Simulation summary

* HfCoAl2 in Cmcm, orthorhombic, (001) slab, 9.9 Å film: mBEEF calculated band gap 0.0 eV
* Ba2AsH in P4/nmm: DFT-HSE06 calculated band gap 1.3 eV
* anti-ThCr2Si2-type La2BiO2, B_O, 1 in 10: DFT (LDA) density of states within about 0.4 eV of the Fermi level 0.225 states/eV per atom
* ordered RbAuSe0.5Te0.5 in Amm2, orthorhombic, (010) slab, 3.5 Å film: DFT-r2SCAN (remark: doubtful: the cells may differ in a second way, such as a distortion that only some of them made, so their differences needn't come from the stated change) surface energy 0.2 J/m2
* Zr2CoRuSi2 in C2/m: DFT-PBEsol (remark: doubtful: it relaxed to a cell whose proportions differ from the given one's by over 8%) density of states within about 0.4 eV of the Fermi level 0.582 states/eV per atom, energy of mixing from ZrCoSi and ZrRuSi in the Cmcm structure -9.321 meV/atom
* LaYIr2P2O2 in P4mm, tetragonal, Se_P (site 1 of 2), 1 in 8: r2SCAN+SOC density of states within about 0.4 eV of the Fermi level 0.227 states/eV per atom
* Ga2AlN2P in P63mc, Hg substituting for Ga (3-fold site), 25% Hg: DFT-HSE06 density of states within about 0.4 eV of the Fermi level 0.137 states/eV per atom
* Ti2TaSi4Ge2 in C2, monoclinic: DFT-PBEsol volume 14 Å³/atom
* Mo2N3 in Cm, monoclinic, C_i (q = 0), 30-atom cell, N-rich: DFT-PBEsol formation energy 3.1 eV
* Mn2Ga2Si in P-3m1, trigonal, (0001) slab, 14.9 Å film: DFT-HSE06 density of states within about 0.2 eV of the Fermi level 0.435 states/eV per atom, spin polarisation near the Fermi level -41.91 %, largest spin moment on one atom 3.857 μB
* PdAu2Sn2Sb2 in C2/m, monoclinic, (010) slab, 10.6 Å film: r2SCAN+SOC (remark: doubtful: it includes the strain energy of another functional's geometry) surface energy 0.7 J/m2
* La3FeAu in C2/m, monoclinic, (010) slab, 7.7 Å film: HISS net magnetic moment 0.2 μB/atom
* BeZn2Te3 in Imm2, orthorhombic, (100) slab, 8.4 Å film: DFT-HSE06 calculated smallest direct gap 2.906 eV
* Cu2SnCl6 in R3, rhombohedral, sheet, 1 layer: r2SCAN+D3(BJ) electron affinity 5.0 eV
* Zr2TiN in Immm, orthorhombic, (100) slab, 4.9 Å film: DFT-HSE06 (remark: doubtful: it includes the strain energy of another functional's geometry) surface energy 2.3 J/m2
* Sn4GeS5Se5 in Cm: r2SCAN+D3(BJ) volume 24 Å³/atom
* CaRhZn in Pnma, orthorhombic, (010) slab, 13.1 Å film: r2SCAN+rVV10 (remark: doubtful: it includes the strain energy of another functional's geometry) surface energy 1.2 J/m2
* Ta2Mo2CN in P-3m1, trigonal, O_C, 1 in 4: HSEsol density of states within about 0.4 eV of the Fermi level 0.469 states/eV per atom
* Cs4AgI3 in Cmmm, Te substituting for I (site 2 of 2), 1 in 12: DFT-HSE06 calculated widest gap near the Fermi level 2.373 eV, calculated gap between filled and empty levels 0.134 eV, net spin moment of the cell 1 μB, largest spin moment on one atom 0.645 μB
* ordered Sn0.25Si0.75O2 in C2, monoclinic, V_Si (q = 0) (site 1 of 2), 24-atom cell: DFT-r2SCAN (remark: doubtful) largest spin moment on one atom 0.805 μB
* U2Co2Sn in P4/mbm, tetragonal: optPBE-vdW net magnetic moment 0.3 μB/atom
* GeS2 in Fdd2, orthorhombic, (100) slab, 9.2 Å film: DFT-HSE06 calculated smallest direct gap 2.601 eV
* Co2PdNi6 in C2/m, monoclinic, (001) slab, 14.2 Å film: DFT-PBEsol net magnetic moment 0.9 μB/atom
* Tl2SeBr6 in I4/m, tetragonal, V_Se (q = 0), 36-atom cell: DFT-r2SCAN mean outward shift of the defect site's first shell of neighbours -0.110 Å, largest shift of a host atom 1.788 Å